Calculated properties

Rb2CePuS4 (P2/m, #10) was studied in r2SCAN+rVV10, where its electron mass parallel to the b-axis equals 7.3 m₀ and its electron mass 2° off the a-axis equals 8.3 m₀.
Within r²SCAN, SrCu2SiS4 (I222) is found to have an effective mass of electrons along the crystallographic c axis of 0.37 m₀, an electron m* (∥ a) of 0.49 m₀ and an electron mass parallel to the b-axis of 0.59 m₀.
Li3Ca2USe6 (C2/m, #12) was studied in r²SCAN, where its electron m* (∥ a) equals 4.2 m₀ and its electron mass parallel to the b-axis equals 4.3 m₀.
Within r2SCAN+rVV10, BaAgP (Cmcm, #63) is found to have an effective mass of electrons along the crystallographic c axis of 0.090 m₀, an electron m* (∥ a) of 0.26 m₀ and an electron mass parallel to the b-axis of 0.81 m₀.
Within r²SCAN, AcH2F (P6_3/mmc, #194) is found to have an in-plane (ab) electron effective mass of 1.9 m₀ and an effective mass of electrons along the crystallographic c axis of 1.0 m₀.
Within r²SCAN, Hg5O4Br2 (Ibam, #72) is found to have an electron m* (∥ a) of 0.22 m₀, an effective mass of electrons along the crystallographic c axis of 0.23 m₀ and an electron mass parallel to the b-axis of 0.29 m₀.
Within r2SCAN+rVV10, SrAg2PdCl6 (P1, #1) is found to have an effective electron mass at 11° to the [1−10] direction of 1.8 m₀, an electron mass 9° off the c-axis of 3.7 m₀ and an effective electron mass at 32° to the [11−1] direction of 13 m₀.
Within r²SCAN, scheelite-type PrAsO4 is found to have an in-plane (ab) electron effective mass of 0.75 m₀ and an effective mass of electrons along the crystallographic c axis of 1.6 m₀.
Within r²SCAN, Cs2Np2(PO4)F7 (P2_1/c, #14) is found to have an effective mass of electrons along the crystallographic c axis of 6.1 m₀.
Sc2Ni2BiSb (Pm) was studied in r²SCAN, where its electron mass parallel to the b-axis equals 0.73 m₀, its out-of-plane (⊥ ab) electron effective mass m* equals 0.74 m₀ and its electron m* (∥ a) equals 0.77 m₀.
Within r²SCAN, LaAcCrN4 (P21/m) is found to have an electron mass parallel to the b-axis of 1.1 m₀, an electron mass 12° off the c-axis of 1.5 m₀ and an electron mass in a direction 12° away from the perpendicular to the b–c plane of 4.1 m₀.
Sr7Ca2Al3O12F3 (P1, #1) was studied in r²SCAN, where its effective electron mass at 21° to the [11−1] direction equals 0.43 m₀ and its effective mass of electrons in the plane perpendicular to that direction equals 0.44 m₀.
Sr2MnSb2 (Pnma, #62) was studied in r2SCAN+rVV10, where its effective mass of electrons along the crystallographic c axis equals 0.63 m₀, its electron mass parallel to the b-axis equals 4.0 m₀ and its electron m* (∥ a) equals 7.1 m₀.
Within r2SCAN+rVV10, Tl3Tb2DyTe6 (C2/m, #12) is found to have an electron m* (∥ a) of 0.39 m₀, an electron mass parallel to the b-axis of 0.39 m₀ and an out-of-plane (⊥ ab) electron effective mass m* of 5.1 m₀.
AuSCl (P-1, #2) was studied in r2SCAN+rVV10, where its effective mass of electrons (16° from the normal to the a–c plane) equals 0.16 m₀, its electron mass 18° off the c-axis equals 0.33 m₀ and its effective electron mass at 20° to the [1−1−1] direction equals 2.5 m₀.
Rb3CaPb2Cl9 (P-3m1, #164) was studied in r2SCAN+rVV10, where its in-plane (ab) electron effective mass equals 0.71 m₀ and its effective mass of electrons along the crystallographic c axis equals 1.5 m₀.